When TiSnTe6 [C2/m] is calculated with r2SCAN+rVV10, the effective hole mass parallel to b is 0.26 m0, the hole effective mass at 3° from the c axis is 0.36 m0 and the hole effective mass at 3 degrees from the direction perpendicular to the bc plane is 2.5 m0.
We ran r2SCAN+rVV10 on RbMgSbS₃ [P2₁/m, no. 11] and found that its effective hole mass parallel to b is 0.96 m0, its hole effective mass at 3° from [101] is 3.2 m0 and its hole effective mass along [101̄] is 20 m0.
When LaTmS3 [Pnma] is calculated with r²SCAN, the a-axis hole effective mass is 1.1 m0, the effective hole mass parallel to b is 1.5 m0 and the hole effective mass along [001] is 2.9 m0.
We ran r2SCAN+U on MgMnSc₂O₆ [R3̄, no. 148] and found that its hole effective mass in the ab plane is 5.7 m0 and its hole effective mass along [001] is 1.7 m0.